RPBE predicts that a thin (100)-oriented layer of zirconia (ZrO<sub>2</sub>) (about 8 Å thick, with Se for the outermost O) has an ionization potential of 6.31 eV.
HSE06@PBE gives the cubic boron arsenide (110) surface (10.1 Å film) an E<sub>vac</sub> − E<sub>CBM</sub> of 4.35 eV.
SevenNet-0 (machine-learned potential) gives the (010) surface of CdZn2O3 (Imm2) (15.3 Å film) a surface formation energy of 0.81 J/m^2.
PBE+D4 predicts that the Cu<sub>2</sub>NI (100) surface (#5) (4.7 Å film) has an E<sub>vac</sub> − E<sub>CBM</sub> of 5.03 eV.
SevenNet-0+D3(BJ) (machine-learned potential) gives K<sub>2</sub>NiO<sub>2</sub> (#139) a G<sub>H</sub> of 13.43 GPa, an aggregate Young's modulus Y (VRH) of 34.92 GPa, a C11 of 40.89 GPa, a C12 of 16.54 GPa, a C13 of 19.22 GPa and a C33 of 85.12 GPa.
Measurements on bulk GeO2 (hexagonal, quartz type, P3121) find a band gap of 6.6 eV. HSE06@PBE predicts that the (0001) surface of alpha-quartz GeO2 (P3221) (5.7 Å film) has a theoretical band-gap energy of 3.61 eV.
DFT-r2SCAN gives aluminum tantalate (AlTaO<sub>4</sub>) (#109) a theoretical widest gap in the density of states around E<sub>F</sub> of 3.121 eV and a theoretical highest occupied to lowest unoccupied eigenvalue gap of 3.121 eV.
DFT-PBE gives the AlB<sub>2</sub>N<sub>3</sub> (010) surface (#8) (5.3 Å film) an E<sub>vac</sub> − E<sub>CBM</sub> of 2.73 eV.
DFT-PBEsol gives MoWP2As2 (Cm, #8) a compression modulus of 179 GPa.
PET-OMat-S (machine-learned potential) predicts that Sr<sub>4</sub>AlGa<sub>3</sub>Si<sub>4</sub>H<sub>4</sub> (#156) has a formation energy from the elements of -0.42 eV atom⁻¹.
DFT-PBEsol gives a substitutional Nb atom in tungsten (W) (12.5% Nb) (remark: doubtful: the k-mesh, or the interpolation on it, may be too coarse) a near-Fermi-level density of states (DOS, window half-width ≈ 0.4 eV) of 0.433 states/eV per atom.
DFT-PBEsol predicts that substitutional Ga on the Sn site in SnPb<sub>2</sub>Se<sub>2</sub>Te (#12) (1 in 5) has a lattice parameter a of 7.503 Å, a unit-cell parameter b of 13.05 Å, a c-axis length of 4.335 Å, a mean distance between the dopant and its 6 nearest neighbours of 2.974 Å and a per-atom volume change ΔV/V<sub>0</sub> of -0.651 %.